Calculated properties

Formula  Symmetry  System  Functional  Remark  Result
zinc-blende GaAs  F-43m  Ga on As's site, charge -1, spin 1/2, about C3v symmetry, nucleus: As with 4 Ga at 2.45 Å, 7.96 Å from the atom with the most spin, mean of 3 alike  HSE06  the isotropic part lacks core polarization; in a test radical the isotropic part was over 25% off the all-electron value  ⁷⁵As principal hyperfine coupling constant of smallest magnitude 1.95 MHz; ⁷⁵As hyperfine principal component A2 (ordered by magnitude) 1.98 MHz; principal HFCC A(⁷⁵As), greatest in magnitude 11.0 MHz
the product complex of the gas-phase ligand exchange Cu(iPr-amd) + SiH2Cl2 → CuCl + SiH2ClN(C(CH3)(NCH(CH3)2))(CH(CH3)2)  -  singlet; iPr-amd: N,N'-diisopropylacetamidinate  ωB97X-D3(BJ)  -  Si–N separation for the bond created by the reaction 1.74 Å; Mayer bond order for the silicon–nitrogen bond established in the course of the reaction 1.03
reaction IrCl(CO)3* + AlI2* → Ir(CO)3* + AlClI2* on the Al/Ir-terminated IrAl(110) surface  -  -  harmonic transition-state theory on rev-vdW-DF2  this method missed its lab check on barriers; only an estimate, as no saddle converged  log10 k_fwd (s⁻¹ per site, unit coverages) at 200 °C 13.0; log10 k_fwd (s⁻¹ per site, unit coverages) at 300 °C 13.1; log10 k_fwd (s⁻¹ per site, unit coverages) at 400 °C 13.1; log10(k_rev/s⁻¹) at 300 °C, per site at unit coverages 0.2
gaseous Pt(C9H5F5NO)2 (C9H5F5NO has SMILES [O-]C(=Cc1ccccn1)C(F)(F)C(F)(F)F)  -  from the crystal with space group P21/c, 2 formula units per primitive cell, hypothetical packing copied from the Pd analogue  rev-vdW-DF2  -  magnitude of the molecular dipole 1.26 D; d_avg(Pt–O) 1.996 Å; d_avg(Pt–N) 2.043 Å